Computed values

a-Al2O3 with an OH site density of 7.2 sites/nm², SiH3Cl adsorbed, 1.11 nm² cell by rev-vdW-DF2//r2SCAN+rVV10 (remark: not checked against measurements; includes a surface proton's move; one patch of a glass that a learned potential made; the slab has a lower form) => molecular E_ads, negative for exothermic adsorption -0.91 eV
gas-phase reaction Al(C2H5)2(hfac) → AlH(C2H5)(hfac) + C2H4, hfac: hexafluoroacetylacetonate by rev-vdW-DF2//PBE0-D3(BJ) (remark: not checked against measurements) => enthalpy of reaction at 298 K 117.1 kJ/mol
pristine Co(0001), surface Co atom (bonded to 9 Co, and to O and C of the adsorbate; 0.1 Å above the adsorbate-free surface's top heavy atom; one of 2 alike) beside the adsorbed product of the step Ru(dmbd)(CO)3 → Ru(dmbd)(CO)2* + CO* (dmbd = 2,3-dimethylbutadiene), coverage 1.19 per nm² by RPBE ΔSCF on r2SCAN+rVV10 geometries (remark: its lab check passed, but had no case like this; the product may have lower forms; about the mean of a spin-split line) => Co 2p3/2 relative binding energy (substrate line set to zero) -0.09 eV
the reaction CH3CNHCH* → CH3CNHC* + H* on Ru(10-15) by harmonic transition-state theory on r2SCAN+rVV10//rev-vdW-DF2 (remark: the same calculation in rev-vdW-DF2 missed its lab check on barriers) => log₁₀ of the forward rate constant k_f (s⁻¹) at 200 °C 9.7, log₁₀ of the forward rate constant k_f (s⁻¹) at 300 °C 10.3, log₁₀ of the forward rate constant k_f (s⁻¹) at 400 °C 10.7, log10 k_b (s⁻¹ per site, unit coverages) at 300 °C 2.2
AlCl3 on a free-standing MoSe2 monolayer, coverage 0.66 per nm², intact by rev-vdW-DF2//r2SCAN+rVV10 (remark: not checked against measurements) => adsorption energy using one-half the total energy of free Al2Cl6 as the zero -0.08 eV
SiClF(ads) → SiF(ads) + Cl(ads) on Ti5Si3(0001) with mixed Si/Ti termination by harmonic transition-state theory on RPBE//rev-vdW-DF2 (remark: its magnetic state may differ from rev-vdW-DF2's; the program warned about an electronic state; the barrier may be too low, as DFT didn't follow the whole path) => log10 k_b (s⁻¹ per site, unit coverages) at 300 °C 2.8
AlMe3 adsorbed on Si0.5Ge0.5(100)-(2×1), with one Cl on each dimer atom, coverage 0.82 per nm², intact by r2SCAN+rVV10 (remark: one random arrangement of the alloy; at best metastable, as a reacted form is lower in r2SCAN+rVV10) => deformation energy of the surface 0.02 eV, adsorbate preparation energy 0.03 eV, ΔE_int of the deformed adsorbate and slab -0.48 eV, E_ads,nl (nonlocal dispersion part of the adsorption energy) -0.25 eV
an intermediate of the gas-phase ligand exchange MoO2Cl2 + BH3 → MoH(O)2Cl + BH2Cl, singlet, with both the old and the new bonds by ωB97M-V//ωB97X-D3(BJ) (remark: not checked against measurements) => enthalpy relative to the separated reactants at 298 K -43.0 kJ/mol
gaseous Zr(NMe2)3, name: tris(dimethylamido)zirconium by PBE0-D3(BJ)//ωB97X-D3(BJ) (remark: not checked against measurements) => vertical ionization energy 5.24 eV, adiabatic ionisation energy 5.14 eV
the reaction TaI5* + Si* → TaI4* + SiI* on Si-terminated TaSi2(10-12) by r2SCAN+rVV10//rev-vdW-DF2 (remark: the same calculation in rev-vdW-DF2 missed its lab check; a lower path, on which other bonds change too, may exist; the barrier may be far too high, as the path may not begin at the reactant's lowest pose) => activation energy E_a (reference: reactants adsorbed separately) 0.94 eV
Pd13Tl9 (P-3m1), r2SCAN structure by r2SCAN => ρλ along the a axis at constant λ 25.2 ×10⁻¹⁶ Ω m², c-axis ρ₀λ figure of merit in the constant-mean-free-path approximation 23.9 ×10⁻¹⁶ Ω m², ρλ product (constant mean free path, from the direction-averaged conductivity) 24.8 ×10⁻¹⁶ Ω m²
Al(CH3)2Cl + HCOOH → Al(HCOO)(CH3)2 + HCl (gas-phase protonolysis) by r2SCAN-D4//ωB97X-D3(BJ) (remark: the same calculation in ωB97M-V missed its lab check on activation energies) => ΔH‡(298 K) relative to separated reactants on the singlet surface -22.8 kJ/mol